BrNTh [P4/nmm], holes | HSE06 + spin-orbit coupling | (S²σ/τ)_max at room temperature: 36 ×10¹⁰ W/(m K² s) | (S²σ/τ)_max at T = 600 K: 69 ×10¹⁰ W/(m K² s) | (S²σ/τ)_max at T = 900 K: 84 ×10¹⁰ W/(m K² s)
CdTe$_{2}$Zn [I-42d], electrons | HSE06 + spin-orbit coupling | (S²σ/τ)_max at room temperature: 1.3 ×10¹⁰ W/(m K² s) | (S²σ/τ)_max at T = 600 K: 3.5 ×10¹⁰ W/(m K² s) | (S²σ/τ)_max at T = 900 K: 7.2 ×10¹⁰ W/(m K² s)